Calculated properties

Calculations on CaN3SiTi3V [#63] with DFT (r2SCAN) yield a shear modulus of 85 GPa and a Young's modulus of 207 GPa.
With hybrid DFT (HSE06), we obtain for double perovskite Ba2O6UZn a calculated band gap of 3.7 eV.